underdense amorphous InGaZnO4 of density 5.53 g/cm³, In atom (bonded to 6 O; 3.98 Å from the defect) at an O vacancy holding one H (charge -1; as H on metal; the missing O was bonded to 4 In; nearest metals In at 1.9 Å, In at 2.0 Å, In at 2.5 Å, In at 2.7 Å and Ga at 3.6 Å) by r2SCAN (remark: not checked against measurements; a learned potential made the glass; metals trap two of the electrons, and in HSE06 such forms are almost never as stable as charge +1; includes a lasting rearrangement of the glass; without the cell's charged background, about 0.2 eV higher per unit of positive charge; with the core hole its sign may differ) -> initial-state chemical shift of the In 1s binding energy from its mean in the defect-free film 0.13 eV, initial-state In 1s core-level binding energy shift relative to the same atom in the defect-free structure -0.06 eV
amorphous InGaO_x (In/Ga = 3/1), In atom (bonded to 5 O; to 7 O without the defect; 3.91 Å from the defect) at an O vacancy holding two H (charge +2; as one H on metal and a hydroxyl; the missing O was bonded to 1 In and 2 Ga; nearest metals In at 1.8 Å, Ga at 1.8 Å, Ga at 2.7 Å, Ga at 2.9 Å and Ga at 3.5 Å) by r2SCAN (remark: not checked against measurements; a learned potential made the glass; without the cell's charged background, about 0.2 eV higher per unit of positive charge; with the core hole its sign may differ) -> initial-state chemical shift of the In 1s binding energy from its mean in the defect-free film -0.01 eV, initial-state In 1s core-level binding energy shift relative to the same atom in the defect-free structure 0.23 eV
amorphous In-Ga-Zn oxide (In:Ga:Zn = 2:1:1), In atom (bonded to 5 O; 3.46 Å from the defect) at interstitial H (charge -1; as H on metal; nearest metals Ga at 1.5 Å, In at 2.3 Å, In at 2.9 Å, In at 3.1 Å and In at 3.3 Å) by r2SCAN (remark: not checked against measurements; a learned potential made the glass; usually not the lowest form at this charge; includes a lasting rearrangement of the glass; without the cell's charged background, about 0.2 eV higher per unit of positive charge; with the core hole its sign may differ) -> initial-state chemical shift of the In 1s binding energy from its mean in the defect-free film -0.13 eV, initial-state In 1s core-level binding energy shift relative to the same atom in the defect-free structure 0.29 eV
non-crystalline In2O3, In atom (bonded to 5 O; to 6 O without the defect; 2.36 Å from the defect) at an O vacancy (charge +2; the missing O was bonded to 3 In; nearest metals In at 2.2 Å, In at 2.4 Å, In at 2.6 Å, In at 3.2 Å and In at 3.6 Å) by r2SCAN (remark: not checked against measurements; a learned potential made the glass; without the cell's charged background, about 0.2 eV higher per unit of positive charge; with the core hole its sign may differ) -> initial-state chemical shift of the In 1s binding energy from its mean in the defect-free film 0.10 eV, initial-state In 1s core-level binding energy shift relative to the same atom in the defect-free structure 0.45 eV
amorphous phase of In-Ga-Zn-O with 4:2:3 cation stoichiometry, In atom (with a share of the trapped electrons; neighbours O at 2.11, 2.15, 2.27 and 2.45 Å; nearest metal Ga at 2.71 Å; 1.77 Å from the defect) at an O vacancy holding one H (charge -1; as H on metal; the missing O was bonded to 1 In, 1 Ga and 1 Zn; nearest metals Ga at 1.4 Å, In at 1.8 Å, Zn at 2.2 Å, In at 3.2 Å and Zn at 3.3 Å) by r2SCAN (remark: not checked against measurements; a learned potential made the glass; it may ionize in a larger cell; metals trap two of the electrons, and in HSE06 such forms are almost never as stable as charge +1; without the cell's charged background, about 0.2 eV higher per unit of positive charge; with the core hole its sign may differ) -> initial-state chemical shift of the In 1s binding energy from its mean in the defect-free film 0.07 eV, initial-state In 1s core-level binding energy shift relative to the same atom in the defect-free structure 0.27 eV
amorphous In-Ga oxide (In:Ga = 1:1), In atom (neighbours O at 2.01, 2.11, 2.14, 2.16, 2.29 and 2.45 Å; nearest metal Ga at 3.10 Å; 2.45 Å from the defect) at an O vacancy (charge +2; the missing O was bonded to 1 In and 2 Ga; nearest metals Ga at 1.9 Å, In at 2.5 Å, Ga at 2.7 Å, In at 3.4 Å and Ga at 3.5 Å) by r2SCAN (remark: not checked against measurements; a learned potential made the glass; includes a lasting rearrangement of the glass; without the cell's charged background, about 0.2 eV higher per unit of positive charge; with the core hole its sign may differ) -> initial-state chemical shift of the In 1s binding energy from its mean in the defect-free film 0.14 eV, initial-state In 1s core-level binding energy shift relative to the same atom in the defect-free structure 0.46 eV
amorphous InZnO_x (In/Zn = 1/1), In atom (bonded to 5 O; 3.98 Å from the defect) at interstitial H (charge +1; as a hydroxyl; nearest metals Zn at 2.2 Å, Zn at 2.3 Å, In at 2.4 Å, Zn at 2.8 Å and In at 2.9 Å) by r2SCAN (remark: not checked against measurements; a learned potential made the glass; without the cell's charged background, about 0.2 eV higher per unit of positive charge; with the core hole its sign may differ) -> initial-state chemical shift of the In 1s binding energy from its mean in the defect-free film -0.19 eV, initial-state In 1s core-level binding energy shift relative to the same atom in the defect-free structure 0.15 eV
amorphous phase of In-Ga-Zn-O with 4:1:1 cation stoichiometry, In atom (bonded to 6 O; 2.67 Å from the defect) at interstitial H (charge -1; as a hydroxyl; nearest metals In at 2.5 Å, Zn at 2.6 Å, In at 2.7 Å, In at 2.7 Å and In at 3.0 Å) by r2SCAN (remark: not checked against measurements; a learned potential made the glass; it may ionize in a larger cell; metals trap two of the electrons, and in HSE06 such forms are almost never as stable as charge +1; without the cell's charged background, about 0.2 eV higher per unit of positive charge; with the core hole its sign may differ) -> initial-state chemical shift of the In 1s binding energy from its mean in the defect-free film -0.29 eV, initial-state In 1s core-level binding energy shift relative to the same atom in the defect-free structure -0.32 eV